{"compound": "WCr5", "space_group": "Cmmm", "method": "PBEsol", "formation energy [eV atom⁻¹]": 0.1}
{"compound": "TaSeS", "space_group": "R3m", "system": "superlattice with a 1 + 1 repeat", "method": "r²SCAN", "calculated Eg [eV]": 0.0, "experimental value": "TaSeS (phase not stated): band gap 0 eV (a metal, no gap)"}